CaBi2, (001)-oriented film, approximately 9 Å thick, with La on the outermost Ca sites
functional: DFT (LDA)
remark: doubtful
density of states within about 0.2 eV of the Fermi energy: 0.510 states/eV per atom

PtNi3 (C2/m, No. 12)
functional: DFT-PBEsol
density of states within about 0.2 eV of the Fermi energy: 1.633 states/eV per atom
spin polarization near the Fermi level: -73.85 %
largest local magnetic moment (spin contribution): 0.708 Bohr magnetons

PtCu2 (P-3m1, No. 164)
functional: LDA (VWN)
density of states within about 0.2 eV of the Fermi energy: 0.373 states/eV per atom
mean Fermi velocity ⟨vF⟩: 8.018 10⁵ m/s

ThRu2B2 (Fddd), (001) surface, 5.0 Å film
functional: DFT-r2SCAN
density of states within about 0.2 eV of the Fermi energy: 0.280 states/eV per atom

KNi2Se2 (100) surface (I4/mmm, No. 139), 3.9 Å slab
functional: DFT (LDA)
density of states within about 0.2 eV of the Fermi energy: 0.832 states/eV per atom

SnSb (P4/mmm, No. 123)
functional: PW91
density of states within about 0.2 eV of the Fermi energy: 0.574 states/eV per atom

L12 Fe3Ga (111) surface (Pm-3m, No. 221), 4.2 Å slab
functional: r²SCAN+rVV10
density of states within about 0.2 eV of the Fermi energy: 0.815 states/eV per atom
spin polarization near the Fermi level: -53.75 %
largest local magnetic moment (spin contribution): 2.783 Bohr magnetons

SrCaPt2Cd (010) surface (Imm2, No. 44), 5.8 Å slab
functional: DFT-PBE
density of states within about 0.2 eV of the Fermi energy: 0.351 states/eV per atom

OsRuB4 (110) surface (Pmm2, No. 25), 7.3 Å slab
functional: DFT-PBE
density of states within about 0.2 eV of the Fermi energy: 0.300 states/eV per atom

TaSi2C3 (11-20) surface (P3m1, No. 156), 4.7 Å slab
functional: DFT-PBEsol
density of states within about 0.2 eV of the Fermi energy: 0.279 states/eV per atom

rock-salt TiC (001) surface, 10.8 Å slab
functional: DFT-PBE
density of states within about 0.2 eV of the Fermi energy: 0.153 states/eV per atom

ZrTiN2 (R-3m), (11-20) surface, 7.8 Å film
functional: DFT-r2SCAN
density of states within about 0.2 eV of the Fermi energy: 0.469 states/eV per atom

TaN, (11-20)-oriented film, thickness t ≈ 7 Å
functional: DFT-PBEsol
density of states within about 0.2 eV of the Fermi energy: 0.536 states/eV per atom

Hf, (10-10) film, about 11 Å thick
functional: DFT-PBEsol
density of states within about 0.2 eV of the Fermi energy: 1.361 states/eV per atom

marcasite-type CuSe2 (010) surface, 9.3 Å slab
functional: DFT-PBEsol
density of states within about 0.2 eV of the Fermi energy: 0.519 states/eV per atom

HfWN2 (P-6m2), (11-20) surface, 5.8 Å film
functional: DFT-PBEsol
density of states within about 0.2 eV of the Fermi energy: 0.618 states/eV per atom